RuGeO4 (Cmmm) | LAK (remark: doubtful: it includes the strain energy of another functional's geometry) | formation energy -1.52 eV per atom
Zr3HfSe8 (Pmm2) | PBE | formation energy -1.07 eV per atom
SnGe3Se4 (Pm) | r²SCAN (remark: doubtful: it includes the strain energy of another functional's geometry) | formation energy -0.24 eV per atom
Sn4CoMn (I422) | PBEsol (remark: not the ground state) | formation energy -0.03 eV per atom